Calculated properties

A surface Mo atom (bonded to 10 Mo, and to N of the adsorbate; 0.1 Å above the adsorbate-free surface's top heavy atom) beside intact adsorbed NMe3 on Mo(110) (clean surface) (coverage 0.89 per nm²) was studied in r2SCAN+rVV10, where its smallest bonded Mo–Mo distance equals 2.72 Å, its largest bonded Mo–Mo distance equals 3.17 Å and its distance from surface Mo to the bonded N atom of the adsorbate equals 2.40 Å.